Calculated properties

We ran LAK on r2SCAN geometries on a Zn atom (bonded to 4 O at 1.94 to 2.07 Å) in a-InGaZnO (In:Ga:Zn = 5:1:6) (defect-free, melt-quenched sample 7) (remark: such values missed their lab check; a learned potential made the glass) and found that its quadrupole coupling C_Q of ⁶⁷Zn is 27.6 MHz.
When a Zn atom (bonded to 4 O at 1.91 to 2.01 Å) (the lower in coupling of 2 such) in amorphous In-Zn oxide (In:Zn = 1:5) (defect-free, quenched sample 3) is calculated with LAK on r2SCAN geometries (remark: such values missed their lab check; a learned potential made the glass), the quadrupole coupling C_Q of ⁶⁷Zn is 17.7 MHz.
We ran r²SCAN on a Zn atom (bonded to 4 O; 3.54 Å from the defect) at interstitial H (charge -1; as H on metal; nearest metals Zn at 1.6 Å, Zn at 1.8 Å, Ga at 3.2 Å, Ga at 3.4 Å and Zn at 3.5 Å) in amorphous Ga-Zn oxide (Ga:Zn = 1:2) (remark: such values missed their lab check; a learned potential made the glass; usually not the lowest form at this charge; includes a lasting rearrangement of the glass) and found that its quadrupole coupling C_Q of ⁶⁷Zn is 20.9 MHz and its field-gradient asymmetry η is 0.78.
When a Zn atom (bonded to 4 O; 2.82 Å from the defect) at interstitial H (charge -1; as a hydroxyl; nearest metals Ga at 2.3 Å, Zn at 2.5 Å, In at 2.6 Å, In at 2.8 Å and Zn at 2.8 Å) in amorphous In-Ga-Zn oxide (In:Ga:Zn = 3:1:2) is calculated with r²SCAN (remark: such values missed their lab check; a learned potential made the glass; it may ionize in a larger cell; metals trap two of the electrons, and in HSE06 such forms are almost never as stable as charge +1), the quadrupole coupling C_Q of ⁶⁷Zn is 12.1 MHz and the field-gradient asymmetry η is 0.36.
When a Zn atom (bonded to 4 O; 2.49 Å from the defect) (the higher in coupling of 2 such) at interstitial H (charge +1; as a hydroxyl; nearest metals Zn at 2.4 Å, Zn at 2.5 Å, Zn at 2.5 Å, Ga at 3.0 Å and Zn at 3.0 Å) in amorphous Ga-Zn oxide (Ga:Zn = 1:1) is calculated with LAK on r2SCAN geometries (remark: such values missed their lab check; a learned potential made the glass), the quadrupole coupling C_Q of ⁶⁷Zn is 11.5 MHz.
We ran r²SCAN on a Zn atom (bonded to 3 O; to 4 O without the defect; 2.26 Å from the defect) at an O vacancy (charge +2; the missing O was bonded to 4 Zn; nearest metals Zn at 2.3 Å, Zn at 2.4 Å, Zn at 2.4 Å, Zn at 3.3 Å and Zn at 3.4 Å) in amorphous InGaZnO4 (remark: such values missed their lab check; a learned potential made the glass) and found that its quadrupole coupling C_Q of ⁶⁷Zn is 46.7 MHz and its field-gradient asymmetry η is 0.46.
When a Zn atom (bonded to 5 O; 3.51 Å from the defect) at an O vacancy (charge +2; the missing O was bonded to 1 Ga and 2 Zn; nearest metals Zn at 2.3 Å, Zn at 2.4 Å, Ga at 2.5 Å, Zn at 2.9 Å and Ga at 3.0 Å) in amorphous In-Ga-Zn oxide (In:Ga:Zn = 1:3:6) is calculated with HSE06 on r2SCAN geometries (remark: such values missed their lab check; a learned potential made the glass), the quadrupole coupling C_Q of ⁶⁷Zn is -24.5 MHz.
When a Zn atom (bonded to 4 O; 2.87 Å from the defect) at an O vacancy (charge 0; the missing O was bonded to 2 In and 2 Zn; nearest metals Zn at 1.5 Å, In at 1.9 Å, In at 2.0 Å, Zn at 2.9 Å and Zn at 3.5 Å) in a-InGaZnO (In:Ga:Zn = 5:1:3) is calculated with HSE06 on r2SCAN geometries (remark: such values missed their lab check; a learned potential made the glass; the structure isn't a minimum in HSE06), the quadrupole coupling C_Q of ⁶⁷Zn is 21.8 MHz.